| Compound | Symmetry | System | Functional | Remark | Result |
|---|---|---|---|---|---|
| monoclinic Li₄Zn₂SiGeS₈ | C2, no. 5 | - | HSE06 | - | onset of strong absorption (10 per μm) 4.473 eV; reflectance at 589 nm 15.20 %; refractive index at 589 nm 2.278; extinction coefficient at 589 nm 0.000; refractive index at 193 nm 3.048; extinction coefficient at 193 nm 1.322 |
| triclinic AgLiCdSiSeS₃ | P1, no. 1 | - | GW (G₀W₀@r2SCAN) | - | onset of strong absorption (10 per μm) 4.056 eV; reflectance at 589 nm 16.21 %; refractive index at 589 nm 2.348; extinction coefficient at 589 nm 0.000; refractive index at 193 nm 2.485; extinction coefficient at 193 nm 1.329 |
| triclinic Bi₅Sb₃O₁₄ | P1̄, no. 2 | - | r2SCAN | - | onset of strong absorption (10 per μm) 3.351 eV; reflectance at 589 nm 20.53 %; refractive index at 589 nm 2.587; extinction coefficient at 589 nm 0.393; refractive index at 193 nm 2.213; extinction coefficient at 193 nm 1.462 |
| rhombohedral La₂Cu₂SO₃ | R3̄m, no. 166 | - | PBEsol | - | onset of strong absorption (10 per μm) 2.616 eV; reflectance at 589 nm 21.52 %; refractive index at 589 nm 2.731; extinction coefficient at 589 nm 0.018; refractive index at 193 nm 1.970; extinction coefficient at 193 nm 1.222 |
| monoclinic BaSrIn₄O₈ | Pm, no. 6 | - | DSH | - | onset of strong absorption (10 per μm) 5.649 eV; reflectance at 589 nm 8.573 %; refractive index at 589 nm 1.828; extinction coefficient at 589 nm 0.000; refractive index at 193 nm 2.160; extinction coefficient at 193 nm 0.309 |
| orthorhombic UMnO₄ | Imma, no. 74 | - | TASK | - | onset of strong absorption (10 per μm) 0.962 eV; reflectance at 589 nm 18.64 %; refractive index at 589 nm 2.224; extinction coefficient at 589 nm 0.735; refractive index at 193 nm 1.895; extinction coefficient at 193 nm 0.831 |
| monoclinic RbAlSe₂ | C2/c, no. 15 | - | TASK | - | onset of strong absorption (10 per μm) 5.803 eV; reflectance at 589 nm 8.847 %; refractive index at 589 nm 1.847; extinction coefficient at 589 nm 0.000; refractive index at 193 nm 2.703; extinction coefficient at 193 nm 0.474 |
| RhPS | P213 | - | HSE06 | - | onset of strong absorption (10 per μm) 2.722 eV; reflectance at 589 nm 35.95 %; refractive index at 589 nm 3.994; refractive index at 193 nm 2.096; extinction coefficient at 193 nm 2.170 |
| orthorhombic BaAl₄O₇ | Pmn2₁, no. 31 | - | HLE17 | - | onset of strong absorption (10 per μm) 7.080 eV; reflectance at 589 nm 5.325 %; refractive index at 589 nm 1.600; extinction coefficient at 589 nm 0.000; refractive index at 193 nm 1.900; extinction coefficient at 193 nm 0.051 |
| monoclinic Rh₂BiPS₂ | P2₁, no. 4 | - | r2SCAN | - | onset of strong absorption (10 per μm) 1.312 eV; reflectance at 589 nm 51.34 %; refractive index at 589 nm 4.614; extinction coefficient at 589 nm 2.531; refractive index at 193 nm 1.407; extinction coefficient at 193 nm 1.930 |
| rhombohedral cadmium metatitanate | - | - | DSH | - | onset of strong absorption (10 per μm) 5.812 eV; reflectance at 589 nm 12.62 %; refractive index at 589 nm 2.102; extinction coefficient at 589 nm 0.000; refractive index at 193 nm 3.361; extinction coefficient at 193 nm 1.122 |
| monoclinic WMoS₂Te₂ | Pm, no. 6 | - | r2SCAN+rVV10 | - | onset of strong absorption (10 per μm) 1.592 eV; reflectance at 589 nm 41.97 %; refractive index at 589 nm 4.357; extinction coefficient at 589 nm 1.156; refractive index at 193 nm 1.610; extinction coefficient at 193 nm 2.165 |
| monoclinic MgSn₂O₃ | C2/m, no. 12 | - | HSE06 | - | onset of strong absorption (10 per μm) 3.040 eV; reflectance at 589 nm 17.15 %; refractive index at 589 nm 2.414; extinction coefficient at 589 nm 0.000; refractive index at 193 nm 1.598; extinction coefficient at 193 nm 1.282 |
| tetragonal CaTeMoO₆ | P4̄2₁m, no. 113 | - | DD-r2SCANH | - | onset of strong absorption (10 per μm) 5.119 eV; reflectance at 589 nm 12.09 %; refractive index at 589 nm 2.066; extinction coefficient at 589 nm 0.000; refractive index at 193 nm 2.442; extinction coefficient at 193 nm 0.738 |
| tetragonal Cd₂ZrO₄ | P4₃22, no. 95 | - | HSE06 | - | onset of strong absorption (10 per μm) 4.444 eV; reflectance at 589 nm 11.43 %; refractive index at 589 nm 2.022; extinction coefficient at 589 nm 0.000; refractive index at 193 nm 2.415; extinction coefficient at 193 nm 0.751 |
| monoclinic ZrTi₃O₈ | Pm, no. 6 | - | HSE06 | - | onset of strong absorption (10 per μm) 4.698 eV; reflectance at 589 nm 13.74 %; refractive index at 589 nm 2.178; extinction coefficient at 589 nm 0.000; refractive index at 193 nm 2.359; extinction coefficient at 193 nm 1.135 |
| GeSeTe | I212121 | - | revTPSS | - | onset of strong absorption (10 per μm) 1.570 eV; reflectance at 589 nm 39.52 %; refractive index at 589 nm 3.403; extinction coefficient at 589 nm 1.767; refractive index at 193 nm 1.460; extinction coefficient at 193 nm 2.075 |
| AgCu2PS4 | Pmn21 | - | HSE06 | - | onset of strong absorption (10 per μm) 3.527 eV; reflectance at 589 nm 20.03 %; refractive index at 589 nm 2.620; extinction coefficient at 589 nm 0.000; refractive index at 193 nm 2.261; extinction coefficient at 193 nm 1.128 |
| monoclinic TiZrS₄ | C2/c, no. 15 | - | rev-vdW-DF2 | - | onset of strong absorption (10 per μm) 1.056 eV; reflectance at 589 nm 48.30 %; refractive index at 589 nm 2.744; extinction coefficient at 589 nm 2.686; refractive index at 193 nm 1.666; extinction coefficient at 193 nm 1.837 |
| tetragonal La₂VAsO₈ | I4̄m2, no. 119 | - | PBEsol | - | onset of strong absorption (10 per μm) 3.851 eV; reflectance at 589 nm 12.85 %; refractive index at 589 nm 2.117; extinction coefficient at 589 nm 0.000; refractive index at 193 nm 2.302; extinction coefficient at 193 nm 1.025 |
| LiAg2PSe4 | I-42m | - | rMGGAC | - | onset of strong absorption (10 per μm) 2.535 eV; reflectance at 589 nm 22.38 %; refractive index at 589 nm 2.791; extinction coefficient at 589 nm 0.112; refractive index at 193 nm 1.978; extinction coefficient at 193 nm 1.240 |
| RbC3O3 | C2/m | neutral He interstitial, 28-atom cell | LAK | - | onset of strong absorption (10 per μm) 1.274 eV; reflectance at 589 nm 42.27 %; refractive index at 589 nm 1.052; extinction coefficient at 589 nm 1.754; refractive index at 193 nm 1.290; extinction coefficient at 193 nm 0.049 |
| GaAlInN3 | Cc | - | HSE06 | - | onset of strong absorption (10 per μm) 3.723 eV; reflectance at 589 nm 16.39 %; refractive index at 589 nm 2.361; extinction coefficient at 589 nm 0.000; refractive index at 193 nm 2.731; extinction coefficient at 193 nm 0.870 |
| monoclinic Y₄N₂STeSe | Cm, no. 8 | - | HSE06 | - | onset of strong absorption (10 per μm) 3.315 eV; reflectance at 589 nm 22.69 %; refractive index at 589 nm 2.819; extinction coefficient at 589 nm 0.026; refractive index at 193 nm 2.272; extinction coefficient at 193 nm 1.748 |
| tetragonal magnesium boronitride | P4/mmm, no. 123 | - | MN12-SX | - | onset of strong absorption (10 per μm) 4.492 eV; reflectance at 589 nm 13.62 %; refractive index at 589 nm 2.167; extinction coefficient at 589 nm 0.064; refractive index at 193 nm 2.304; extinction coefficient at 193 nm 0.497 |
| Hg2Zn8S2Te5Se3 | C2 | - | HSE06 | - | onset of strong absorption (10 per μm) 2.477 eV; reflectance at 589 nm 25.75 %; refractive index at 589 nm 3.027; extinction coefficient at 589 nm 0.298; refractive index at 193 nm 2.133; extinction coefficient at 193 nm 2.227 |
| orthorhombic In₅Sb₂PS₃ | Pmm2, no. 25 | - | sX-LDA | - | onset of strong absorption (10 per μm) 2.093 eV; reflectance at 589 nm 29.32 %; refractive index at 589 nm 3.286; extinction coefficient at 589 nm 0.474; refractive index at 193 nm 1.282; extinction coefficient at 193 nm 2.033 |
| rhombohedral Rh₄Bi₃PS₄ | R3, no. 146 | - | r2SCAN | - | onset of strong absorption (10 per μm) 1.103 eV; reflectance at 589 nm 50.40 %; refractive index at 589 nm 4.068; extinction coefficient at 589 nm 2.669; refractive index at 193 nm 1.346; extinction coefficient at 193 nm 1.720 |
| triclinic K₂Ag₂TiS₄ | P1, no. 1 | - | r2SCAN | - | onset of strong absorption (10 per μm) 2.249 eV; reflectance at 589 nm 22.25 %; refractive index at 589 nm 2.735; extinction coefficient at 589 nm 0.347; refractive index at 193 nm 1.853; extinction coefficient at 193 nm 1.135 |
| Pb2Sn2SeTe2S | Pm | - | PBEsol | - | onset of strong absorption (10 per μm) 0.896 eV; reflectance at 589 nm 65.86 %; refractive index at 589 nm 4.825; extinction coefficient at 589 nm 4.754; refractive index at 193 nm 1.230; extinction coefficient at 193 nm 1.824 |
| monoclinic YScGa₆Al₄N₁₂ | C2, no. 5 | - | PBEsol | doubtful: it relaxed to a cell whose proportions differ from the given one's by over 8% | onset of strong absorption (10 per μm) 3.632 eV; reflectance at 589 nm 19.79 %; refractive index at 589 nm 2.603; extinction coefficient at 589 nm 0.000; refractive index at 193 nm 2.444; extinction coefficient at 193 nm 1.894 |
| BaSr3Ge2As4 | P21 | - | PBEsol | - | onset of strong absorption (10 per μm) 1.281 eV; reflectance at 589 nm 42.38 %; refractive index at 589 nm 3.774; extinction coefficient at 589 nm 1.846; refractive index at 193 nm 1.283; extinction coefficient at 193 nm 1.989 |